First-principles data

gallium(III) arsenide (P6₃mc), extrinsic stacking fault (ESF) on (0001), with a periodicity of 56 Å by HSE06 on r2SCAN geometries -> calculated bandgap of the fault-free crystal 1.354 eV
4H-SiC(0001̄) surface covered with H atoms, neutral As atom on Si's site, calculated in a cell of 0.98 square nanometers by r2SCAN+rVV10 (remark: a state is metallic, and so sensitive to the k-mesh) -> change in the cell's outward dipole (with As in the fourth atomic layer, from the slab with As in the sixth atomic layer) 0.17 e Å
two H sitting in one O vacancy of amorphous Ga₂O₃, site average, EF at the conduction-band edge, referenced to ½O₂ and ½H₂ by DFT-r2SCAN (remark: a learned potential made the glass; not checked against measurements) -> formation energy in charge state +2 4.49 eV, formation energy in charge state 0 4.54 eV
the reactant complex of the gas-phase reaction HfCl4 + cyclo[OSiH2OSiH2] → Hf(OSiH2OSiH2Cl)Cl3, singlet; second reactant: a molecular model of a siloxane ring of two Si; surface modeled: silica by PBE0-D3(BJ)//ωB97X-D3(BJ) (remark: not checked against measurements) -> enthalpy at 298 K with respect to the infinitely separated reactants -83.8 kJ/mol
Ru(0001), with a quarter layer of O in hcp hollows (2×2), Cl atom (in ClMoO2; bonded to Mo) of reacted MoO2Cl2 (split into ClMoO2 (on O and Ru) and Cl (on Ru)), coverage 0.99 per nm² by PBEsol ΔSCF on r2SCAN+rVV10 geometries (remark: not checked against measurements; other products may be lower) -> ΔEB(Cl 2p3/2) relative to Mo-bonded Cl in MoO₂Cl₂ gas with the surface's pre-adsorption work function added -2.87 eV
isolated neutral K–Fe atom pair, lowest-lying state found, measured from the free-atom dissociation limit by scalar-relativistic CCSD(T) (remark: not checked against measurements) -> interaction energy at a separation of 1.1 Å 44.21 eV, interaction energy at a separation of 1.2 Å 29.03 eV, interaction energy at a separation of 1.3 Å 19.15 eV, interaction energy at a separation of 1.4 Å 12.95 eV, interaction energy at a separation of 1.5 Å 8.944 eV, interaction energy at a separation of 1.6 Å 6.257 eV
gas-phase reaction Sn(dmamp)2 + NH3 → Sn(NH2)(dmamp) + Hdmamp, dmamp: 1-dimethylamino-2-methyl-2-propoxo by transition-state theory on ωB97M(2)//PBE0-D3(BJ) (remark: not checked against measurements; the saddle lies below the separated products; the barrier from the reactants' complex may be much higher) -> log10(k′/s⁻¹), with k′ the pseudo-first-order rate constant at 100 Pa co-reactant and 200 °C -5.0, log10(k′/s⁻¹), with k′ the pseudo-first-order rate constant at 100 Pa co-reactant and 300 °C -3.7, log10(k′/s⁻¹), with k′ the pseudo-first-order rate constant at 100 Pa co-reactant and 400 °C -2.8
gaseous IrBr(CO)3, name: bromotricarbonyliridium by B2GP-PLYP-D3(BJ)//ωB97X-D3(BJ) (remark: not checked against measurements) -> VIE 9.26 eV, IP_ad 9.14 eV, vertical electron affinity 1.30 eV, electron affinity (adiabatic) 1.66 eV, anion VDE 2.03 eV
GaAl7N8 (Cm), Ge on Ga's site, an ordered alloy, in the growth that favours it most, with chemical potentials relative to the elements of 0 eV for Ge and -0.27 eV for Ga by r2SCAN with HSE06 band edges (remark: not checked against measurements) -> charge-state +1 formation energy (EF at the VB maximum) -1.98 eV, charge-state -1 formation energy (EF at the VB maximum) 7.52 eV, charge-state -2 formation energy (EF at the VB maximum) 13.38 eV, formation energy with the Fermi level at midgap 0.63 eV
gaseous RhCl2, name: rhodium dichloride by binary-encounter-Bethe (BEB) theory on Hartree-Fock orbitals with an ωB97M-V threshold (remark: not checked against measurements; Hartree-Fock's electronic state may differ from DFT's) -> total EI cross section (100 eV) 10.4 Å², total EI cross section (200 eV) 8.30 Å², total EI cross section (500 eV) 4.92 Å², total EI cross section (1000 eV) 3.00 Å²
Mo(110) slab with a p(2×1) array of O adatoms in threefold-coordinated hollows (½ monolayer), surface Mo atom (bonded to O and 10 Mo, and to Cl of the adsorbate; 1.1 Å below the adsorbate-free surface's top heavy atom; one of 4 alike) beside reacted TaCl5 (split into Cl4Ta (on Mo and O) and Cl (on Mo)), surface coverage 0.89 nm⁻² by RPBE ΔSCF on r2SCAN+rVV10 geometries (remark: its lab check passed, but had no case like this; other products may be lower) -> BE(Mo 3d5/2) relative to the Fermi edge with single-line experimental calibration 228.05 eV, XPS chemical shift of Mo 3d5/2 from the substrate component 0.15 eV
iridium (Fm3̄m), [111] tensile deformation with full transverse and shear relaxation by RPBE (remark: past the first instability in r2SCAN) -> σ_true at 10% tensile strain 38.9 GPa, σ_true at 12.5% tensile strain 42.3 GPa, σ_true at 15% tensile strain 43.6 GPa, σ_true at 17.5% tensile strain 43.9 GPa, σ_true at 20% tensile strain 43.4 GPa, σ_true at 22.5% tensile strain 41.9 GPa
ZnF₂(110) surface, reaction Zn* + 2 F* + 2 C2H6(g) → Zn vacancy + Zn(C2H5)2(g) + 2 HF(g) at a top Zn atom (originally bonded to 5 F), simulation cell with a 1.65 nm² cross-section parallel to the surface by ωB97M-V//r2SCAN+rVV10 (remark: r2SCAN+rVV10 missed its lab check on which materials etch) -> total reaction energy per atom removed 5.82 eV
gaseous Ru(allyl)Br(CO), name: (allyl)bromo(carbonyl)ruthenium by ωB97X-D3(BJ) -> Ru partial atomic charge (Hirshfeld) 0.37 e, total Hirshfeld charge of the allyl fragment -0.03 e, Br partial atomic charge (Hirshfeld) -0.28 e, CO ligand charge (Hirshfeld) -0.06 e
Ge–Ge bond-breaking reaction between water and Ge(GeH₃)(OH)₂-GeH₃ (a cluster representing germanium) under aqueous conditions with HF as the assisting species, microsolvated by 3 additional H2O, c(etchant) = 1 mol/L, direct path without an adduct by r2SCAN-D4/SMD//B3LYP-D4 (remark: this method missed its lab check; ωB97M-V's barriers for Ge and SiGe are far above those from measured etch rates) -> overall free-energy barrier ΔG‡ (25 °C, largest climb from the reactants or any earlier minimum) 129.9 kJ/mol, decadic logarithm of the Eyring–Polanyi rate per bond in s⁻¹ at 25 °C with etchant at 1 mol dm⁻³ -10.0
α-AlF3(11-20), reaction Al* + 3 F* + CH4(g) → Al vacancy + AlF2(CH3)(g) + HF(g) at a top Al atom (originally bonded to 5 F), 1.39 nm² cell by HSE06-D3(BJ)//r2SCAN+rVV10 (remark: r2SCAN+rVV10 missed its lab check on which materials etch) -> total reaction energy per atom removed 5.54 eV
adsorbed CH₃O layer on the Si-terminated (210) surface of HfSi (lattice constants b < c < a), 1.07 nm² of surface per periodic cell by rev-vdW-DF2 -> electron work function at a surface coverage of 5.6 nm⁻² 3.57 eV, average Bader charge per adsorbate at a coverage of 5.6 nm⁻² -0.58 e, electron work function at a surface coverage of 7.5 nm⁻² 3.44 eV, average Bader charge per adsorbate at a coverage of 7.5 nm⁻² -0.58 e
gas-phase dissociation AlHMeCl → AlMeCl + H by ωB97M-V//ωB97X-D3(BJ) (remark: not checked against measurements) -> bond dissociation energy D_0 3.63 eV
the gas-phase dissociative ionization e⁻ + GaMe2(NC4H8) → GaMe(NC4H8)⁺ + CH3 + 2 e⁻, ligand: pyrrolidino by ωB97M-V//ωB97X-D3(BJ) (remark: not checked against measurements) -> thermochemical threshold at 0 K 9.24 eV
the reactant complex of the gas-phase protolysis Si(CH3)3(N(CH3)2) + HCl → SiCl(CH3)3 + HN(CH3)2, singlet by ωB97M-V//ωB97X-D3(BJ) (remark: not checked against measurements) -> enthalpy at 298 K with respect to the infinitely separated reactants -49.8 kJ/mol
titanium disilicide (Fddd), interstitial N atom, in 1 bar NH₃ + 1 bar H₂, provided no compound precipitates by PBEsol on rescaled r2SCAN geometries (remark: not checked against measurements) -> log₁₀ solubility of N (N/host atomic ratio) at 100 °C -18.0, log₁₀ solubility of N (N/host atomic ratio) at 400 °C -9.5, log₁₀ solubility of N (N/host atomic ratio) at 800 °C -5.4
SiH₂Cl₂ adsorbate on a distorted, bare cubic TaN(100) slab, intact molecule, surface coverage 0.65 nm^-2 by r2SCAN+rVV10 (remark: the thin slab distorts; the surface is metastable, as it has a lower form; at best metastable, as a reacted form is lower in r2SCAN+rVV10) -> shortest bond length between an Cl atom of the adsorbate and an Ta atom of the surface 2.56 angstrom, shortest bond length between an Si atom of the adsorbate and an N atom of the surface 1.75 angstrom, largest-magnitude change in Si-Cl bond length on adsorption (signed) 0.326 angstrom, largest-magnitude change in Si-H bond length on adsorption (signed) 0.002 angstrom
the gas-phase dissociative ionization e⁻ + SOF3 → SF3 + O⁺ + 2 e⁻ by CCSD(T)//ωB97X-D3(BJ) (remark: not checked against measurements) -> thermochemical threshold at 0 K 17.49 eV
model structure 3 for the SiO₂-on-Si(001) system, Si atom (bonded to 2 O at 1.63 to 1.64 Å and 2 Si at 2.28 to 2.33 Å; 1.8 Å from the defect's centre; 0.8 Å into the Si from the interface) at a regular Si-Si bond with added H (charge +1; 1.1 Å into the Si from the interface) in a stack by PBEsol ΔSCF on HSE06 geometries (remark: atoms' shifts narrowly missed their lab check; one small model of the interface; the named bond stays whole, and another breaks; the frozen core made Si's shifts 12% too large in test molecules) -> Si 2p core-level binding-energy shift ΔEB from the average peak position inside the pristine silicon 1.89 eV, initial-state term of the Si 2p XPS chemical shift, measured from the mean peak position within the Si layer of the defect-free model 1.17 eV, Si 2p final-state shift, referenced to the mean peak position in the interior of the pristine Si 0.72 eV
amorphous In-Ga oxide (In:Ga = 3:1), O atom (bonded to 4 In; 3.46 Å from the defect) at interstitial H (charge -1; as a hydroxyl; nearest metals Ga at 2.5 Å, Ga at 2.5 Å, In at 2.5 Å, In at 2.6 Å and In at 2.7 Å) by HSE06 on r2SCAN geometries (remark: such values missed their lab check; a learned potential made the glass; metals trap two of the electrons, and in HSE06 such forms are almost never as stable as charge +1) -> ¹⁷O quadrupole coupling constant (C_Q) 5.14 MHz
NiAs-type PtPb, (101̄1) surface orientation, in-plane transport direction orthogonal to [1̄21̄0], no grain boundaries, purely diffuse surface scattering by r2SCAN + a Boltzmann size-effect model (remark: not checked against measurements; its bulk resistivity comes from a calculation that missed its lab check) -> electrical resistivity at T = 295 K for a square cross-section interconnect line with 5 nm width 57.0 uOhm cm, electrical resistivity at T = 295 K for a square cross-section interconnect line with 10 nm width 39.5 uOhm cm, electrical resistivity at T = 295 K for a square cross-section interconnect line with 20 nm width 30.7 uOhm cm
H interstitial in a TiN(001)/monoclinic HfO₂(010)/TiN(001) stack, 3.1 Å deep in the electrode from interface 1, areal density 9.4×10¹³ cm⁻² by LAK (remark: one site in one model; not checked against measurements) -> E_form (EF = electrode Fermi level, μ referenced to molecular H₂) 2.46 eV
the gas-phase dissociative ionization e⁻ + SnH2(AsH3) → SnH2⁺ (as loosely held pieces) + AsH3 + 2 e⁻ by CCSD(T)//ωB97X-D3(BJ) (remark: not checked against measurements) -> thermochemical threshold at 0 K 8.21 eV
the product complex of the gas-phase reaction Zr(N(CH3)2)4 + Si(OH)(NH2)3 → Zr(OSi(NH2)3)(N(CH3)2)3 + HN(CH3)2, singlet; second reactant: a molecular model of a silanol on nitride; surface modeled: silicon nitride by ωB97M-V//ωB97X-D3(BJ) (remark: not checked against measurements) -> enthalpy at 298 K with respect to the infinitely separated reactants -167.8 kJ/mol
In-Ga-Zn oxide (amorphous, 1:3:2 metal atomic ratio), In atom (bonded to 6 O; 2.86 Å from the defect) at interstitial H (charge +1; as a hydroxyl; nearest metals Ga at 2.4 Å, Zn at 2.6 Å, In at 2.6 Å, Ga at 2.7 Å and Zn at 2.9 Å) by HSE06 on r2SCAN geometries (remark: such values missed their lab check, which had only other elements; a learned potential made the glass) -> indium-115 quadrupolar coupling C_Q 333 MHz
gas-phase reaction SnCl3(NEtMe) → SnCl2(NEtMe) + Cl by a collision-limit estimate on CCSD(T)//PBE0-D3(BJ) (remark: not checked against measurements) -> log10 of an upper bound on the high-pressure rate constant in s⁻¹ at 200 °C -17.7, log10 of an upper bound on the high-pressure rate constant in s⁻¹ at 300 °C -11.5, log10 of an upper bound on the high-pressure rate constant in s⁻¹ at 400 °C -7.2
wurtzite GaN (P63mc), Ga on N's site, charge -1, spin 1/2, about Cs symmetry, nucleus: Ga with 3 N at 1.94 to 1.99 Å and 1 Ga at 2.22 Å, 2.22 Å from the atom with the most spin, mean of 2 alike by PBEsol on HSE06 geometries (remark: the isotropic part lacks core polarization) -> isotropic hyperfine parameter a(⁶⁹Ga) 190 MHz, b(⁶⁹Ga) (axial hf term, A∥ = a + 2b) 21.6 MHz